We ran DFT-r2SCAN on magnesium hafnium tin oxide (Mg2HfSnO6) [R3] and found that its theoretical bandgap energy is 4.68 eV. When scandium gallium nitride (ScGaN2) [P4/mmm] (in the unit cell of ScAlN2) is calculated with PET-MAD-S 1.6 (machine-learned potential), the min. optical phonon freq. at Γ (imag. as negative) is 162.4 cm^-1. We ran CHGNet 0.3.0 (machine-learned potential) on SrBaHf2O6 [P4/mmm] and found that its cell volume per atom is 14.6 Å3/atom. When BiSbSe2Te [R3m] is calculated with PET-MAD-S 1.6+D3(BJ) (machine-learned potential), the elastic stiffness constant C44 is 21.76 GPa and the νH is 0.262. When an atomically thin sheet of GeSb2Te4 (in-plane strain: +0.75%, biaxial) is calculated with DFT-PBEsol, the elastic strain energy is 0.822 meV per atom and the average in-plane stress σ2D (+ tensile, − compressive) is 0.831 N/m. We ran MACE-MPA-0+D3(BJ) (machine-learned potential) on Be3Cd2Zn2S7 [R3m] and found that its bulk modulus K is 78 GPa. We ran DFT-PBE on barium iridium boride (BaIr2B2) [I4/mmm] and found that its ΔEf is -0.51 eV/atom. We ran rev-vdW-DF2 on BiGaGe2Te5 [R3m] and found that its volumetric mass density is 6.648 g/cm3, its average distance from each atom to its closest neighbor is 2.912 Å, its cell parameter a is 4.191 Å, its c-axis lattice parameter is 52.32 Å and its mean Ga-site bond distance (CN = 6) is 2.942 Å. When Mg8S7Se [P3m1] (-0.5% uniaxial strain along [1-100]) is calculated with DFT-PBE, the average transverse strain is 0.168 %. When palladium nickel silicide (PdNiSi2) [P21/m] (biaxial ε∥ = +2%, (001) plane) is calculated with MACE-MPA-0 (machine-learned potential), the cell volume per atom is 13.6 Å3/atom. We ran DFT (LDA) on tin carbide (SnC) [P63/mmc] (remark: doubtful: the gap is so narrow that the bands may be crossed or inverted) and found that its theoretical bandgap energy is 0.11 eV. We ran RPBE on the Os-Hg-Zn-Ga compound Os2HgZn4Ga [R-3m] and found that its ΔEf is 0.31 eV/atom. When lead zirconium tin oxide (Pb2ZrSnO6) [P4mm] is calculated with DFT-PBEsol, the conduction-band effective mass is 0.37 m0. When Nb6SiC2N3 [Amm2] is calculated with LAK, the N(E) within ~0.4 eV of EF is 0.471 states/eV per atom. We ran PET-MAD-S 1.6 (machine-learned potential) on Cs3HBr2 [P-6m2] (remark: without LO-TO splitting) and found that its ω_max(Γ) is 524 cm^-1. We ran DFT-PBEsol on Cr2O3 [R-3c] and found that its magnetization M is 0.00 μ_B/atom.